Within MACE-MPA-0 (machine-learned potential), Ir<sub>2</sub>SrBa<sub>3</sub>O<sub>9</sub> (P-3m1, #164) (remark: doubtful: the cell and its end members may not have kept one structure) is found to have an energy of mixing from Ba4Ir2O9 and Sr4Ir2O9 in the P-3m1 structure of 12.81 meV/atom.
Carbon-site nitrogen (site 1 of 2) in W<sub>4</sub>C<sub>3</sub>Si (P6<sub>3</sub>/mmc, #194) (doped with 16.7% nitrogen) was studied in r2SCAN+SOC, where its density of states within about 0.4 eV of the Fermi level equals 0.509 states/eV per atom.